Calculated properties

formula; system; method; remark; trap energy ET − EV for the +2/+1 transition, with respect to the a-In2O3 valence band [eV]
Cu on In's site with added H near the interface of amorphous HfO2 on amorphous In2O3; 3.2 Å into the amorphous In2O3 from interface 1; HISS; "one site in one model; a metastable level in HSE06; includes a wider rearrangement of the stack; its depth differs with its charge; not checked against measurements"; 1.88